{"compound": "NaAgO2", "space_group": "Cmcm", "method": "r2SCAN0", "calculated smallest direct gap [eV]": 3.455}
{"compound": "InAl₃P₂As₂", "space_group": "Cmm2", "method": "optB88-vdW", "calculated smallest direct gap [eV]": 1.448}
{"compound": "Zn8SSe2Te5", "space_group": "Pmm2", "method": "r²SCAN", "calculated smallest direct gap [eV]": 1.277}
{"compound": "ScIn3AlN5", "space_group": "Imm2", "system": "+1% biaxial strain in the (001) plane", "method": "HSE", "calculated smallest direct gap [eV]": 1.609, "energy relative to the unstrained cell [meV/atom]": 1.291, "mean in-plane stress, positive in tension [GPa]": 1.437}